ordered Ta0.5Nb0.5PO5 [P4mm, No. 99] | PW91 | calculated energy gap: 3.06 eV
cubic GeTe(100), 18.0 Å film | DFT (PBE) (remark: doubtful: the cells may differ in a second way, such as a distortion that only some of them made, so their differences needn't come from the stated change) | calculated energy gap: 0.76 eV; vs measured: bulk GeTe (amorphous): optical gap = 0.7 eV (298 K, Tauc gap)